CSi7 (space group I-42m) by r2SCAN -> calculated energy band gap 0.59 eV